Crystal, Space group, Case, Functional, Result
Cd1 Sn5 Te6, "C2/m, No. 12", +1% (001) biaxial strain, BLYP, volume per atom 35.8 Å^3/atom
Al1 Cr2 Lu1 O6, "R3, No. 146", fixed ScCr₂AlO₆ cell, TASK, total magnetic moment per atom 0.60 μB/atom
C5 Cr1 Hf1 Ti3, "R3m, No. 160", -1.5% (0001) biaxial strain, DFT-r2SCAN, strain along the (0001) plane normal 0.957 %
Co1 La5 Sn1, "P4/mmm, No. 123", -2.4% (001) biaxial strain, MACE-MPA-0 (machine-learned potential), strain energy per atom 7.951 meV atom⁻¹; mean in-plane stress (negative in compression) -1.917 GPa